cesium metazirconate [Cmcm], neutral O vacancy (6-fold site), 36-atom simulation cell, with respect to the elemental phases by PBEsol → defect formation enthalpy ΔH_f 6.16 eV
Al2RhZr6 [P-62m], neutral interstitial H atom, 27-atom simulation cell, with respect to the elemental phases by PET-OMat-S (machine-learned potential) → defect formation enthalpy ΔH_f -0.71 eV
In3Mg5Sr2 [P-4m2], neutral Mg vacancy (site 4 of 4), 30-atom simulation cell, with respect to the elemental phases by PET-MAD-S 1.6 (machine-learned potential) → defect formation enthalpy ΔH_f 0.45 eV
MnCr2GeSe6 [R3], neutral Xe interstitial, 30-atom cell, from the pure elements by MACE-MPA-0 (machine-learned potential) → defect formation enthalpy ΔH_f 3.28 eV
Ga2Hf5Sb [Fmmm], neutral Hf interstitial, 32-atom simulation cell, with respect to the elemental phases by PBEsol → defect formation enthalpy ΔH_f 3.75 eV
ScCu2Zn10 [P-1], neutral Zn vacancy (14-fold site), 26-atom cell, from the pure elements by HSE06 (remark: doubtful: it includes the strain energy of another functional's geometry) → defect formation enthalpy ΔH_f 1.03 eV
Al6Ni3CoRu2 [P3m1], neutral Al on the Ni site (site 1 of 3), 36-atom simulation cell, with respect to the elemental phases by HSE06 (remark: doubtful: it includes the strain energy of another functional's geometry) → defect formation enthalpy ΔH_f 1.17 eV
GaRuSr2N [P4/mmm], neutral N on the Ga site, 30-atom simulation cell, with respect to the elemental phases by r2SCAN+SOC (remark: doubtful) → defect formation enthalpy ΔH_f 1.79 eV
La2AgCu4Ge3 [P-4m2], neutral Ge-on-Cu antisite (site 2 of 3), 30-atom cell, from the pure elements by PBEsol → defect formation enthalpy ΔH_f 0.41 eV
Mo2TaN3 [P-31m], neutral N vacancy, 36-atom simulation cell, with respect to the elemental phases by HSE06 (remark: doubtful: it includes the strain energy of another functional's geometry) → defect formation enthalpy ΔH_f 2.13 eV
InCu2Mg [P63/mmc], neutral Mg on the In site, 32-atom simulation cell, with respect to the elemental phases by r2SCAN+SOC (remark: doubtful: it includes the strain energy of another functional's geometry) → defect formation enthalpy ΔH_f 0.24 eV
TiCo2B4 [Immm], neutral B vacancy (3-fold site), 35-atom cell, from the pure elements by MS-B86bl (remark: doubtful: it includes the strain energy of another functional's geometry) → defect formation enthalpy ΔH_f 2.49 eV